## TMS-functionalized α-cristobalite SiO2(101) with 2.4 O-TMS and 2.4 OH per nm², C atom (in a molecule with no bond to the surface; bonded to N and 3 C; one of 2 alike) of intact adsorbed Mo(NtBu)2(NMe2)2, surface concentration Γ = 0.61 nm⁻²
PBEsol ΔSCF on r2SCAN+rVV10 geometries results
remark: its lab check passed, but had no case like this; one of several forms of this termination
EB(C 1s) (adsorbate-free surface E_vac = 0, calibrated to one experimental line): 290.38 eV